Task: estimate the HSE result for Pt_Co in Ca1 Co1 Ru1 Si2 in I-4m2, No. 119 (site fraction 1/5).
Answer: density of states within about 0.4 eV of the Fermi level 0.340 states/eV per atom

Task: estimate the GGA-PBEsol result for La3ScO in Pm-3m.
Answer: density of states within about 0.4 eV of the Fermi level 0.985 states/eV per atom

Q: What does LDA give for Lu_Sc in Sc2C (discandium carbide) in P-3m1, No. 164 (site fraction 1/18)?
A: The density of states within about 0.4 eV of the Fermi level is 0.862 states/eV per atom.

Task: estimate the optPBE-vdW result for Sn_Hf (13-fold site) in Hf5 Te4 in I4/m, No. 87 (site fraction 1/15).
Answer: density of states within about 0.4 eV of the Fermi level 0.558 states/eV per atom

Task: estimate the r²SCAN result for Fe4 Mn1 Sc1 in F-43m, No. 216.
Answer: density of states within about 0.4 eV of the Fermi level 1.119 states/eV per atom, spin polarisation near the Fermi level -59.91 % and largest spin moment on one atom 3.845 μB

Task: estimate the HSE result for Cd_Mg in As1 Mg1 Pt5 in P4/mmm, No. 123 (site fraction 1/4).
Answer: density of states within about 0.4 eV of the Fermi level 0.332 states/eV per atom

Q: What does HSE give for neutral V_Al (site 4 of 4) in Ag2 Al4 Mo1 Nb1 in Pmm2, No. 25 (simulation box of 32 atoms)?
A: The density of states within about 0.4 eV of the Fermi level is 0.534 states/eV per atom.

Q: What does HSEsol give for neutral V_La in Co1 La1 Zn1 in P31m, No. 157 (simulation box of 27 atoms)?
A: The density of states within about 0.4 eV of the Fermi level is 0.505 states/eV per atom.